β-SrCN2 [R-3m] was studied in PBEsol, where its lowest zone-center optical phonon frequency (negative if imaginary) equals 202.9 cm-1.
A 2D form of GeS (both in-plane lattice constants changed by +1%) was studied in PBE (remark: doubtful: it relaxed to a cell whose proportions differ from the given one's by over 8%), where its lowest zone-center optical phonon frequency (negative if imaginary) equals 88.90 cm-1.